At the LDA level, MgAgP in #216 shows a volume per atom of 17.8 Å^3/atom.
According to rev-vdW-DF2, Rb₂Sb₂Al₂O₇ in #164 (on the lattice of K2Sb2Al2O7) has a conduction-band effective mass of 0.69 m_0.
According to GGA-PBEsol, CsCl-type SrCd (+3.38% shear strain between [001] and [110]) has a near-Fermi-level density of states (DOS, window half-width ≈ 0.2 eV) of 0.682 states/eV per atom, an average electron speed at the Fermi level of 5.741 10⁵ m/s, a ΔE vs. the undeformed cell of 2.437 meV per atom and a shearing stress (τ) of 0.752 GPa.
At the PET-OMAD-S (machine-learned potential) level, GaAlSb₂ in #122 (remark: without LO-TO splitting) shows a highest Γ-point phonon frequency of 315 1/cm.